Calculated properties

r2SCAN predicts that CaHfPd6 (P4/mmm) has an electric field gradient Vzz at Ca of 0.21 ×10²¹ V/m², an asymmetry parameter of the electric field gradient at Ca of 0.00, an absolute value of the nuclear quadrupole coupling constant of calcium of 0.206 MHz, a highest NQR transition frequency for Ca of 0.044 MHz, an electric field gradient Vzz at Hf of -1.56 ×10²¹ V/m² and an asymmetry parameter of the electric field gradient at Hf of 0.00. r2SCAN gives GaGeO3 (P-31m) an electric field gradient Vzz at Ga of 0.73 ×10²¹ V/m², an asymmetry parameter of the electric field gradient at Ga of 0.00, an absolute value of the nuclear quadrupole coupling constant of gallium of 3.01 MHz, a highest NQR transition frequency for Ga of 1.50 MHz, an electric field gradient Vzz at Ge of -7.33 ×10²¹ V/m² and an asymmetry parameter of the electric field gradient at Ge of 0.00. r2SCAN predicts that AlCo3Fe5Nb3 (P3m1, #156) has an electric field gradient Vzz at Co of -2.37 ×10²¹ V/m², an asymmetry parameter of the electric field gradient at Co of 0.16, an absolute value of the nuclear quadrupole coupling constant of cobalt of 24.1 MHz, a highest NQR transition frequency for Co of 5.15 MHz, an electric field gradient Vzz at Al of -0.18 ×10²¹ V/m² and an asymmetry parameter of the electric field gradient at Al of 0.00. r2SCAN+rVV10 gives AuBaSbTe3 (P2_1/m, #11) an electric field gradient Vzz at Ba of 3.43 ×10²¹ V/m², an asymmetry parameter of the electric field gradient at Ba of 1, an absolute value of the nuclear quadrupole coupling constant of barium of 19.6 MHz, a highest NQR transition frequency for Ba of 11.3 MHz, an electric field gradient Vzz at Sb of -6.53 ×10²¹ V/m² and an asymmetry parameter of the electric field gradient at Sb of 0.03.